Calculated properties

When TiSe2I2 (C2/m) is calculated with PET-OMat-S+D3(BJ) (machine-learned potential), the formation energy is -0.85 eV atom⁻¹.

We ran r2SCAN+rVV10 on ordered Zn0.6Mg0.4S0.2Te0.8 (R3m) (remark: doubtful: it includes the strain energy of another functional's geometry) and found that its formation energy is -0.75 eV atom⁻¹.

When CuC4N3 (Ima2) is calculated with PET-OMAD-S+D3(BJ) (machine-learned potential) (remark: doubtful: it relaxed to a cell whose proportions differ from the given one's by over 8%), the formation energy is 0.46 eV atom⁻¹.

We ran r²SCAN on ordered Ga2Sb0.5As0.5Bi (I-4) and found that its formation energy is -0.16 eV atom⁻¹.